polar orthorhombic (Pca21) HfO₂ with La on 6.25% of the cation sites and P on 6.25% of the cation sites, unstressed, one Hf₂₈La₂P₂O₆₄ SQS, uniform polarization inversion, polar → tetragonal → reversed polar by HSE06 on r2SCAN+rVV10 geometries (remark: not checked against measurements; the polar phase is strongly distorted; the tetragonal structure is no minimum here, so the path may pass by others) => ferroelectric switching energy barrier 48.8 meV per formula unit
wurtzite AlN with 16.7% Mg and 16.7% Sn on the cation sublattice, zero stress, one Al₃₂Mg₈Sn₈N₄₈ SQS supercell, best unconstrained minimum-energy path found for switching 48 f.u. by DFT (PBEsol) (remark: not checked against measurements) => ferroelectric switching energy barrier 71.0 meV per formula unit
polar orthorhombic (Pca2_1) ZrO₂, La on 6.25% of cation sites, Sc on 6.25% of cation sites, compensating O vacancies on 3.12% of O sites, zero stress, one Zr₂₈La₂Sc₂O₆₂ SQS supercell, best unconstrained minimum-energy path found for switching 32 f.u. by DFT-LDA (remark: not checked against measurements; a more distorted form of the stress-free polar phase is lower; the saddle is unconfirmed) => ferroelectric switching energy barrier 1.7 meV per formula unit
Hf₀.₇₅Zr₀.₂₅O₂ (polar orthorhombic Pca2₁) doped with La on 6.25% of the cation sublattice and charge-balanced by vacancies on 1.56% of O sites, zero stress, one Hf₂₃Zr₇La₂O₆₃ SQS supercell, best unconstrained minimum-energy path found for switching 32 f.u. by DFT (r2SCAN) (remark: not checked against measurements) => ferroelectric switching energy barrier 46.7 meV per formula unit
polar orthorhombic (Pca21) Hf0.5Zr0.5O2 with Ba on 3.12% of the cation sites and compensating vacancies on 1.56% of the O sites, (111) film at -3% biaxial strain, one quasi-random Zr16Hf15BaO63 cell, uniform polarization reversal with oxygen crossing the cation planes, through Pbcm by DFT-LDA (remark: not checked against measurements) => ferroelectric switching energy barrier 108.0 meV per formula unit, relative energy of the reversed state (initial state = 0, dopants not redistributed) -9.2 meV per formula unit, P_sp (half the switching charge along c) 60.5 μC/cm2
wurtzite ZnO with Ce on 4.17% of the cation sites and compensating vacancies on 4.17% of the cation sites, stress-free, one quasi-random Zn44Ce2O48 cell, lowest unconstrained path found for polarization reversal in 48 formula units by r2SCAN+rVV10 (remark: not checked against measurements) => ferroelectric switching energy barrier 61.1 meV per formula unit
wurtzite Al₀.₇₅Sc₀.₂₅N with 2.08% Mg and 2.08% Si on the cation sublattice, zero stress, one Al₃₄Sc₁₂SiMgN₄₈ SQS supercell, coherent switching path through the planar layered-hexagonal structure by r2SCAN+rVV10 (remark: not checked against measurements) => ferroelectric switching energy barrier 121.6 meV per formula unit, relative energy of the reversed state (initial state = 0, dopants not redistributed) 8.1 meV per formula unit, P_sp (half the switching charge along c) 117.6 μC/cm2
polar orthorhombic (Pca21) ZrO₂ with Y on 6.25% of the cation sites and Mo on 3.12% of the cation sites, zero external stress, one special quasi-random Zr₂₉Y₂MoO₆₄ cell, domain-wall-free switching with interchange of the spacer and polar layers by HSE06 on r2SCAN+rVV10 geometries (remark: not checked against measurements) => ferroelectric switching energy barrier 27.2 meV per formula unit
HfO₂ (polar orthorhombic Pca2₁) doped with La on 6.25% of the cation sublattice and charge-balanced by vacancies on 1.56% of O sites, (001) film with ε_xx = ε_yy = +1% in the film plane, one Hf₃₀La₂O₆₃ SQS supercell, homogeneous reversal via space group Pbcm, O atoms traversing the cation planes by DFT-LDA (remark: not checked against measurements) => ferroelectric switching energy barrier 151.8 meV per formula unit, relative energy of the reversed state (initial state = 0, dopants not redistributed) 5.3 meV per formula unit, P_sp (half the switching charge along c) 66.7 μC/cm2
wurtzite Al0.75Sc0.25N with Mg on 8.33% of the cation sites and Zr on 8.33% of the cation sites, stress-free, one quasi-random Al28Sc12Zr4Mg4N48 cell, uniform polarization reversal through the layered hexagonal structure by DFT (PBEsol) (remark: not checked against measurements) => ferroelectric switching energy barrier 28.7 meV per formula unit, relative energy of the reversed state (initial state = 0, dopants not redistributed) 4.6 meV per formula unit, P_sp (half the switching charge along c) 100.4 μC/cm2
wurtzite GaN with 8.33% Mg and 8.33% Si on the cation sublattice, (0001) film, 0% biaxial strain, Ga₄₀Mg₄Si₄N₄₈ SQS cell, homogeneous polarization switching via the h-BN-like structure by r2SCAN+rVV10 (remark: not checked against measurements) => ferroelectric switching energy barrier 543.8 meV per formula unit, relative energy of the reversed state (initial state = 0, dopants not redistributed) 2.2 meV per formula unit, P_sp (half the switching charge along c) 134.9 μC/cm2
polar orthorhombic (Pca21) Hf₀.₅Zr₀.₅O₂ with Ba on 6.25% of the cation sites and W on 6.25% of the cation sites, unstressed, one Hf₁₄Zr₁₄Ba₂W₂O₆₄ SQS, uniform polarization inversion, polar → tetragonal → reversed polar by DFT (r2SCAN) (remark: not checked against measurements; the tetragonal structure is distorted) => ferroelectric switching energy barrier 5.7 meV per formula unit, relative energy of the reversed state (initial state = 0, dopants not redistributed) -21.8 meV per formula unit, P_sp (half the switching charge along c) 36.1 μC/cm2
polar orthorhombic (Pca21) HfO2 with La on 3.12% of the cation sites, Y on 3.12% of the cation sites and compensating vacancies on 1.56% of the O sites, stress-free, one quasi-random Hf30LaYO63 cell, uniform polarization reversal with oxygen crossing the cation planes, through Pbcm by HSE06 on r2SCAN+rVV10 geometries (remark: not checked against measurements) => ferroelectric switching energy barrier 181.3 meV per formula unit
polar orthorhombic ZrO₂ (space group Pca2₁), (011) film at -3% in-plane biaxial strain, single-domain switching via the tetragonal structure by DFT (PBEsol) (remark: not checked against measurements) => ferroelectric switching energy barrier 28.5 meV per formula unit, P_sp (half the switching charge along c) 59.6 μC/cm2
polar orthorhombic (Pca21) HfO2 with Y on 6.25% of the cation sites and compensating vacancies on 1.56% of the O sites, (001) film at 0% biaxial strain, one quasi-random Hf30Y2O63 cell, uniform polarization reversal with oxygen crossing the cation planes, through Pbcm by DFT (PBEsol) (remark: not checked against measurements) => ferroelectric switching energy barrier 166.9 meV per formula unit, relative energy of the reversed state (initial state = 0, dopants not redistributed) 2.9 meV per formula unit, P_sp (half the switching charge along c) 67.2 μC/cm2
wurtzite GaN with 6.25% Zn and 2.08% W on the cation sublattice, zero stress, one Ga₄₄Zn₃WN₄₈ SQS supercell, coherent switching path through the planar layered-hexagonal structure by HSE06 on r2SCAN+rVV10 geometries (remark: not checked against measurements) => ferroelectric switching energy barrier 431.0 meV per formula unit
polar orthorhombic (Pca21) HfO2 with Ca on 6.25% of the cation sites and compensating vacancies on 3.12% of the O sites, (111) film at 0% biaxial strain, one quasi-random Hf30Ca2O62 cell, uniform polarization reversal with the polar and spacer layers swapping roles by DFT (r2SCAN) (remark: not checked against measurements) => ferroelectric switching energy barrier 67.7 meV per formula unit, relative energy of the reversed state (initial state = 0, dopants not redistributed) 43.2 meV per formula unit, P_sp (half the switching charge along c) 45.0 μC/cm2
polar orthorhombic (Pca21) Hf0.5Zr0.5O2, (011) film at -2% biaxial strain, one quasi-random Hf16Zr16O64 cell, lowest unconstrained path found for polarization reversal in 32 formula units by DFT (PBEsol) (remark: not checked against measurements; the path passes a structure below both polar states) => ferroelectric switching energy barrier 21.8 meV per formula unit
ZrO₂ (polar orthorhombic Pca2₁) doped with Ga on 6.25% of the cation sublattice and charge-balanced by vacancies on 1.56% of O sites, uniform switching with polar-spacer interchange, (001) film, ε_biax = -1%, one quasirandom Zr₃₀Ga₂O₆₃ cell by DFT (PBEsol) (remark: not checked against measurements) => ferroelectric switching energy barrier 32.3 meV per formula unit, relative energy of the reversed state (initial state = 0, dopants not redistributed) 25.1 meV per formula unit, P_sp (half the switching charge along c) 47.7 μC/cm2
polar Pca2₁ phase of ZrO₂ with 6.25 cat.% La and F on 3.12% of anion sites, zero stress, one Zr₃₀La₂O₆₂F₂ SQS supercell, best unconstrained minimum-energy path found for switching 32 f.u. by HSE06 on r2SCAN+rVV10 geometries (remark: not checked against measurements; its saddle is one of uniform reversal) => ferroelectric switching energy barrier 34.5 meV per formula unit
polar orthorhombic (Pca21) ZrO₂ with Mg on 6.25% of the cation sites and Nb on 12.5% of the cation sites, zero external stress, one special quasi-random Zr₂₆Nb₄Mg₂O₆₄ cell, domain-wall-free switching with interchange of the spacer and polar layers by HSE06 on r2SCAN+rVV10 geometries (remark: not checked against measurements; the band's highest image may be no saddle; may be too low, as this method's own top may lie elsewhere; another path to the same state is lower) => ferroelectric switching energy barrier 22.3 meV per formula unit
polar orthorhombic (Pca21) ZrO₂ with Sr on 3.12% of the cation sites and Ta on 6.25% of the cation sites, zero external stress, one special quasi-random Zr₂₉Ta₂SrO₆₄ cell, domain-wall-free switching with interchange of the spacer and polar layers by HSE06 on r2SCAN+rVV10 geometries (remark: not checked against measurements) => ferroelectric switching energy barrier 36.2 meV per formula unit
ZrO₂ (polar orthorhombic Pca2₁) doped with Ba on 6.25% of the cation sublattice and charge-balanced by vacancies on 3.12% of O sites, (001) film, 0% biaxial strain, one Zr₃₀Ba₂O₆₂ SQS, lowest-barrier unconstrained switching path found, 32 f.u. by DFT-LDA (remark: not checked against measurements) => ferroelectric switching energy barrier 22.9 meV per formula unit
polar orthorhombic (Pca21) HfO₂ with Ti on 12.5% of the cation sites, uniform switching with polar-spacer interchange, (001) film, ε_biax = -2%, one quasirandom Hf₂₈Ti₄O₆₄ cell by r2SCAN+rVV10 (remark: not checked against measurements) => ferroelectric switching energy barrier 93.1 meV per formula unit, relative energy of the reversed state (initial state = 0, dopants not redistributed) 0.0 meV per formula unit, P_sp (half the switching charge along c) 62.9 μC/cm2
wurtzite AlN with 8.33% Zn and 8.33% Ti on the cation sublattice, (0001) film, -3% biaxial strain, Al₄₀Zn₄Ti₄N₄₈ SQS cell, homogeneous polarization switching via the h-BN-like structure by HSE06 on r2SCAN+rVV10 geometries (remark: not checked against measurements) => ferroelectric switching energy barrier 592.9 meV per formula unit
polar Pca2₁ phase of HfO₂ with 12.5 cat.% Gd and F on 6.25% of anion sites, zero stress, one Hf₂₈Gd₄O₆₀F₄ SQS supercell, best unconstrained minimum-energy path found for switching 32 f.u. by r2SCAN+rVV10 (remark: not checked against measurements) => ferroelectric switching energy barrier 59.8 meV per formula unit
polar orthorhombic (Pca21) ZrO₂ with Ge on 6.25% of the cation sites and Ti on 6.25% of the cation sites, zero stress, one Zr₂₈Ge₂Ti₂O₆₄ SQS supercell, best unconstrained minimum-energy path found for switching 32 f.u. by r2SCAN+rVV10 (remark: not checked against measurements; the polar phase is strongly distorted; the path passes a structure below both polar states) => ferroelectric switching energy barrier 0.6 meV per formula unit
ZrO₂ (orthorhombic, Pca21, polar) with 1.56% of the anions replaced by N and 1.56% by H, Zr₃₂O₆₂NH cell relaxed to zero stress, spatially uniform P reversal passing through the tetragonal configuration by DFT-LDA (remark: not checked against measurements) => ferroelectric switching energy barrier 35.1 meV per formula unit, relative energy of the reversed state (initial state = 0, dopants not redistributed) 2.3 meV per formula unit, P_sp (half the switching charge along c) 54.7 μC/cm2
wurtzite AlN with 8.33% Zn and 8.33% Zr on the cation sublattice, (0001) film, 0% biaxial strain, Al₄₀Zn₄Zr₄N₄₈ SQS cell, homogeneous polarization switching via the h-BN-like structure by DFT (PBEsol) (remark: not checked against measurements) => ferroelectric switching energy barrier 321.6 meV per formula unit, relative energy of the reversed state (initial state = 0, dopants not redistributed) 0.6 meV per formula unit, P_sp (half the switching charge along c) 124.0 μC/cm2
HfO₂ (polar orthorhombic Pca2₁) doped with Lu on 6.25% of the cation sublattice and charge-balanced by vacancies on 1.56% of O sites, (111) film with ε_xx = ε_yy = -2% in the film plane, one Hf₃₀Lu₂O₆₃ SQS supercell, homogeneous reversal via space group Pbcm, O atoms traversing the cation planes by HSE06 on r2SCAN+rVV10 geometries (remark: not checked against measurements) => ferroelectric switching energy barrier 176.3 meV per formula unit
polar orthorhombic (Pca21) HfO2 with Se on 3.12% of the anion sites, stress-free, Hf32O62Se2 cell, uniform polarization reversal with the polar and spacer layers swapping roles by r2SCAN+rVV10 (remark: not checked against measurements) => ferroelectric switching energy barrier 97.0 meV per formula unit, relative energy of the reversed state (initial state = 0, dopants not redistributed) 48.6 meV per formula unit, P_sp (half the switching charge along c) 57.6 μC/cm2
ZrO₂ (polar orthorhombic Pca2₁) doped with Sr on 6.25% of the cation sublattice and charge-balanced by vacancies on 3.12% of O sites, (001) film with ε_xx = ε_yy = +2% in the film plane, one Zr₃₀Sr₂O₆₂ SQS supercell, homogeneous reversal via space group Pbcm, O atoms traversing the cation planes by DFT-LDA (remark: not checked against measurements) => ferroelectric switching energy barrier 117.6 meV per formula unit, relative energy of the reversed state (initial state = 0, dopants not redistributed) 0.0 meV per formula unit, P_sp (half the switching charge along c) 63.7 μC/cm2